{"compound": "SiF overlayer on ZrSi₂(021) (Si termination, c < a < b)", "system": "in-plane cell area 0.92 nm²", "method": "rev-vdW-DF2", "work function for an areal density of 8.7 adsorbates per nm² [eV]": 6.24, "average Bader charge per adsorbate at a coverage of 8.7 nm⁻² [e]": -0.15, "work function for an areal density of 10.9 adsorbates per nm² [eV]": 6.57, "average Bader charge per adsorbate at a coverage of 10.9 nm⁻² [e]": -0.09, "work function for an areal density of 14.2 adsorbates per nm² [eV]": 6.75, "average Bader charge per adsorbate at a coverage of 14.2 nm⁻² [e]": -0.08}